First-principles data

| Compound | Symmetry | Case | Method | Remark | Result |
|---|---|---|---|---|---|
| (CH₃)₂NNH₂* → N(CH₃)₂* + NH₂* on NH/Mo(110) (NH precoverage = 10.7 nm⁻²) | - | 1.12 nm² cell | harmonic transition-state theory on rev-vdW-DF2 | this method missed its lab check on clean surfaces' barriers; may be too fast, as any rise to the separated fragments isn't counted; further bonds break past the saddle | log10 of the forward rate constant in s⁻¹ at 200 °C 5.4; log10 of the forward rate constant in s⁻¹ at 300 °C 6.6; log10 of the forward rate constant in s⁻¹ at 400 °C 7.4 |
| Y₂O₃(111) (bixbyite, Ia-3, clean surface) | - | etch step *YBr + HBr(g) → *YBr-Br + H (on 1 O) (HBr splitting its H-Br bond; once the site has reacted with 1 HBr), 1.94 nm² cell | r2SCAN+rVV10 | - | ZPE correction to the reaction energy (separated reactants → product) 0.15 eV |
| hydrogen-terminated silicon (111) with one hydrogen atom on every surface atom | - | band of the umbrella of CH3 bonded to N (mixed with the antisymmetric deformation of CH3 bonded to N; 3 modes per cell) at the reacting site after the step Si-H* + Hf(NEtMe)4 → Si-Hf(NEtMe)3* + HNEtMe, 1.2 nm² cell | r2SCAN+rVV10 | not checked against measurements; the product may have lower forms | IR band intensity per simulation cell (electric field along the surface normal) 0.3 km/mol |
| gaseous PCl2(SMe) | - | name: dichloro(methanethiolato)phosphine | binary-encounter-Bethe (BEB) theory on G0W0 levels//ωB97X-D3(BJ) | not checked against measurements | electron-impact ionisation rate coefficient for Maxwellian electrons at kT = 2 eV 4.7e-16 m³/s; electron-impact ionisation rate coefficient for Maxwellian electrons at kT = 3 eV 3.9e-15 m³/s; electron-impact ionisation rate coefficient for Maxwellian electrons at kT = 5 eV 2.5e-14 m³/s; electron-impact ionisation rate coefficient for Maxwellian electrons at kT = 10 eV 1.3e-13 m³/s |
| a shorted capacitor of wurtzite Al0.67Sc0.33N (0001) between Ru(0001) electrodes | - | 8 cation planes thick, ordered alloy with zigzag chains of the rarer cation, hcp Ru strained to fit the film, abrupt single-domain model, with 1/3 N added for each outermost cation at its top interface, polarized toward the top interface | RPBE on r2SCAN+rVV10 geometries | not checked against measurements | E_⊥ in the film (normal to the film plane, negative if opposing P) 2.8 MV/cm |
| HfZrO4 | Pc | Sr on Hf's site next to Sr on Hf's site, polar orthorhombic phase, Hf and Zr in alternate (001) planes, charge -1, spin 1/2, about C1 symmetry, nucleus: Zr with 7 O at 2.03 to 2.38 Å, 2.11 Å from the atom with the most spin | DD-PBE0 on HSE06 geometries | this charge is never the stable one | integrated spin magnetization in the atom's Voronoi volume -0.012 electrons |
| α-cristobalite SiO₂(101) slab with 4.9 OCH₃ per nm² on its surface | - | recoil ejection of SiO(CH3) from the surface, kick along the outward normal to the group SiO(CH3) as a whole, which has 3 Si-O bonds to the surface and whose Si lies 3.33 Å below the highest atom, 1.63 nm² cell at 0 K | r2SCAN+rVV10 on r2SCAN geometries | not checked against measurements | neutral SiO(CH₃) removal energy at frozen geometry 16.27 eV |
| amorphous Ga-Zn oxide (Ga:Zn = 5:1) | - | Ga atom (bonded to 4 O; 2.86 Å from the defect) at interstitial H (charge -1; as H on metal; nearest metals Ga at 1.5 Å, Ga at 2.5 Å, Ga at 2.8 Å, Ga at 2.9 Å and Ga at 2.9 Å) | r2SCAN | such values missed their lab check; a learned potential made the glass; usually not the lowest form at this charge; includes a lasting rearrangement of the glass | ⁷¹Ga quadrupole coupling C_Q (eQV_zz/h) 11.9 MHz; asymmetry parameter η of the electric field gradient tensor 0.81 |
| MoN(0001)/w-Al₀.₈₆B₀.₁₄N(0001)/MoN(0001) junction in short circuit with N termination of both electrodes | - | 8 cation planes thick, ordered alloy with zigzag chains of the rarer cation, NiAs-type MoN strained to fit the film, abrupt single-domain model | LDA on r2SCAN+rVV10 geometries | the same calculation in HSE06 missed its lab check; the electrode is strained by up to 6.4%; an electrode reconstructed; sensitive to spin | electron SBH at the interface on the tail side of the polarization vector 3.92 eV; n-type SBH (polarization into the interface) 2.55 eV; hole barrier height for polarization directed away from the interface 0.48 eV; p-type Schottky barrier with polarisation pointing towards the interface 1.84 eV |
| a-Ta₂O₅ between two TiN(001) contacts (5.2 extra O/nm²) | - | N atom (bonded to 1 C at 1.39 Å, 2 Ti at 1.99 to 2.27 Å and 1 Ta at 2.21 Å; bonded to the added C; 1.4 Å outside the electrode's outer plane) at C on O's site (in the electrode's outer plane) in a stack | PBEsol ΔSCF on r2SCAN geometries | atoms' shifts narrowly missed their lab check; one small model of the interface; includes a wider rearrangement of the stack; atoms move off their sites | N 1s core-electron binding energy (CEBE) from the Fermi level, with one-line calibration to experiment 397.43 eV; E_B(N 1s) − mean E_B(N 1s, defect-free electrode interior) -0.05 eV; initial-state N 1s CLS vs. the mean electrode-interior line without the defect -0.10 eV; total minus initial-state N 1s core-level shift, both measured from the mean line inside the electrode in the defect-free model 0.05 eV |
| gaseous ZrCl2(OtBu) | - | name: (tert-butoxo)dichlorozirconium | G0W0@ωB97X-D3(BJ)//ωB97X-D3(BJ) | not checked against measurements | binding energy of occupied level 19, counted from the highest, with levels of like energy grouped 30.4 eV; binding energy of occupied level 20, counted from the highest, with levels of like energy grouped 37.1 eV; binding energy of occupied level 21, counted from the highest, with levels of like energy grouped 37.9 eV |
| (100) surface of δ-ZnCl₂ | - | reaction Zn(py)2* + 2 Cl* → Zn vacancy + ZnCl2(py)2(g) (py = pyridine) at a top Zn atom (originally bonded to 4 Cl), 1.82 nm² cell | r2SCAN+rVV10 | not checked against measurements | E_des(etch product) 2.16 eV |
| hydroxylated anatase TiO2(001), with 4.7 terminal OH per nm² | - | surface O atom (bonded to Ti, and to Ta of the adsorbate; accepting an H bond from O; 0.3 Å above the adsorbate-free surface's top heavy atom) beside reacted Ta(NMe2)5 (turned into C10H31N5Ta (with H from the slab, on O)), coverage 0.78 per nm² | r2SCAN ΔSCF on r2SCAN+rVV10 geometries | its lab check passed, but had no case like this; the real surface's full reconstruction is left out; other products may be lower | O 1s core ionization energy (relative to the vacuum level of the surface with no adsorbate, calibrated using one experimental peak) 535.29 eV; XPS chemical shift of O 1s from the substrate component -0.36 eV; initial-state part of BE(O 1s) − BE(substrate O 1s) -0.51 eV; core-hole screening contribution to the O 1s BE shift relative to the substrate signal 0.15 eV |
| intermediate of the gas-phase addition Ta((CH3)3CN)(N(CH3)2)3 + SiH2Cl2 → Ta(SiH2ClNC(CH3)3)(N(CH3)2)3Cl | - | singlet, with both the old and the new bonds | ωB97X-D3(BJ) | - | entropy relative to the separated reactants at 298 K and 1 bar -200.6 J/(mol K); q_Hirshfeld (first reactant fragment) 0.26 e |
| a single W adatom on Ta(110) with Ti in a quarter of its top layer | - | - | PBEsol | the same calculation in r2SCAN+rVV10 missed its lab check on metal adatoms; the added element's arrangement is assumed | adsorption energy referenced to the isolated gas-phase atom (negative if bound) -7.273 eV |
| clean AlN(101̄0) | - | reacted AlEt3 (split into C4H10Al (on Al and N) and C2H5 (on Al)), coverage 1.08 per nm² | r2SCAN on r2SCAN+rVV10 geometries | other products may be lower | adsorbate-induced vacuum level shift relative to the adsorbate-free surface -0.62 eV |